Simulation summary

When Ti₂Co₂NiCuIn₂ in P4/nmm is calculated with DFT (PBEsol), the modulus of rigidity is 61 GPa and the E is 161 GPa. When La4Fe6O15 in Cm is calculated with DFT (r2SCAN), the calculated density is 5.53 g cm⁻³, the ΔE vs. competing phases is 63 meV per atom and the E_coh is 5.96 eV per atom. We ran PET-OMat, harmonic, on a structure that the potential relaxed and DFT didn't on Ca₄NiO₅ in P4/nmm and found that its lowest zone-center optical phonon frequency (MLIP, imaginary shown as negative) is -191 cm-1, its highest Γ-point phonon frequency without LO-TO splitting (machine-learning potential) is 649 cm-1, its lowest cell-doubling zone-boundary phonon frequency (MLIP, imaginary modes shown as negative) is -191 cm-1, its MLIP minimum phonon frequency ω_min (negative if imaginary, otherwise 0) is -191 cm-1 and its phonon ω_max (MLIP) is 649 cm-1. We ran DFT (r2SCAN) on the (211) face of rubidium fluoride in Pm3̄m and found that its surface formation energy is 0.3 J/m². We ran r²SCAN+rVV10 on RhMo₂Te₄ in P1̄ and found that its atomic volume is 25 Å³/atom. We ran DFT (r2SCAN) on Hf₂GeO₂ in R3̄m and found that its atomic volume is 15 Å³/atom. We ran G0W0 from HSE06 with spin-orbit coupling on MgGa2As2 in R-3m (start: HSE06) and found that its energy margin of the class assignment at the G0W0 level is 0.98 eV, its signed inversion gap at the G0W0 level (negative when bands are inverted) is 0.98 eV and its persistent inversion energy in the single-shot GW approximation is 0.98 eV. When GaSi₃ in P1̄ is calculated with DFT (r2SCAN), the atomic volume is 20 Å³/atom. When Sc₂VFe₃ in P6₃/mmc is calculated with DFT (r2SCAN), the highest magnetic moment on any atom is 2.41 Bohr magnetons, the μ_0M is 0.33 T and the absolute DOS spin polarization at E_F is 22 %. When calcium arsenide in Cmcm is calculated with DFT (r2SCAN), the atomic volume is 29 Å³/atom. We ran DFT (PBEsol) on the (111) face of NbNiAs in Pnma (no spin) and found that its surface formation energy is 1.9 J/m². When MgBeC in P4/nmm is calculated with a learned potential, on a structure that the potential relaxed and DFT didn't, the MLIP-relaxed volume (no DFT relaxation) is 8.99 Å³/atom, the MLIP formation energy (MLIP-relaxed structure, no DFT relaxation) is -0.016 eV per atom and the energy relative to competing phases from a machine-learning potential, on a geometry optimized with the potential but not with DFT is 159 meV per atom. We ran r²SCAN+U on NiGe₂O₅ in Pmn2₁ and found that its magnetic moment per atom is 0.0 μB/atom. We ran DFT (r2SCAN) on NdTi₅Sb in R3m and found that its calculated density is 5.54 g cm⁻³, its ΔE vs. competing phases is 37 meV per atom and its density of states at the Fermi energy is 0.52 per eV per atom. When Sr₂IrSiSe₆ in P1̄ is calculated with DFT (r2SCAN), the atomic volume is 27 Å³/atom. When Mn2Zn2C in P-3m1 is calculated with DFT (r2SCAN), the highest magnetic moment on any atom is 2.52 Bohr magnetons, the μ_0M is 1.00 T, the absolute DOS spin polarization at E_F is 27 % and the E(lowest non-FM order) − E(FM) is 6 meV per magnetic atom.